First-principles data

crystal; symmetry; system; functional; result
Co2Rh4Be2Al3; I4/mmm; -; r²SCAN; bulk modulus B 207 GPa
tetragonal HfTaOs4Al2; P4/mmm; (111)-oriented surface; r²SCAN; workfunction 4.32 eV